[MACE-MPA-0 (machine-learned potential)] Al4MoTi in No. 74: bulk modulus B = 138 GPa
[rVV10] BiScSb2Se6 in No. 8: bulk modulus B = 36 GPa
[MACE-MPA-0 (machine-learned potential)] RhCuNb10 in No. 12: bulk modulus B = 185 GPa
[r2SCAN] GaWSe4 in No. 12: bulk modulus B = 57 GPa
[PBEsol] AgRhCaSrN in No. 47: bulk modulus B = 76 GPa
[rVV10] NbSeTe in No. 160: bulk modulus B = 42 GPa
[MACE-MPA-0 (machine-learned potential)] TiMn4Te4 in I4/m: bulk modulus B = 42 GPa
[PET-OMat-S (machine-learned potential)] SnAu3In in No. 59: bulk modulus B = 69 GPa
[HSE06] SrAcO2I in I4mm: bulk modulus B = 33 GPa
[PBEsol] ZrRh6Ge4 in P-6m2: bulk modulus B = 217 GPa
[MACE-MPA-0 (machine-learned potential)] Fe3CoB2 in Fmm2: bulk modulus B = 233 GPa
[PET-MAD-S 1.6 (machine-learned potential)] Ta2HfGe2 in No. 127: bulk modulus B = 156 GPa
[PET-OMat-S (machine-learned potential)] Al6Cu3Ni in No. 156: bulk modulus B = 112 GPa
[PBEsol] NbBiBa2O6 in No. 12: bulk modulus B = 132 GPa
[SevenNet-l3i5 (machine-learned potential)] Ni2Pt3Co in No. 12: bulk modulus B = 218 GPa
[PET-MAD-S 1.6+D3(BJ) (machine-learned potential)] MgS in No. 136: bulk modulus B = 54 GPa; vs expt.: MgS (Fm-3m): bulk modulus 78.9 GPa
[PET-MAD-S 1.6+D3(BJ) (machine-learned potential)] GaIn5TeSe5 in No. 8: bulk modulus B = 27 GPa
[PBEsol] CuBa2Si2O7 in No. 113: bulk modulus B = 91 GPa
[PET-OMat-S (machine-learned potential)] InGaAlSb3 in P3m1: bulk modulus B = 42 GPa
[PET-OMat-S (machine-learned potential)] AlCo2Zr2 in No. 127: bulk modulus B = 137 GPa
[PET-OMAD-S (machine-learned potential)] WNb2Ge6 in No. 21: bulk modulus B = 158 GPa
[rev-vdW-DF2] PtHf2Se4S2 in No. 8: bulk modulus B = 35 GPa
[PBEsol] Ni4Pt3CoFe in No. 8: bulk modulus B = 241 GPa
[PBEsol] In6NiRh5 in No. 10: bulk modulus B = 168 GPa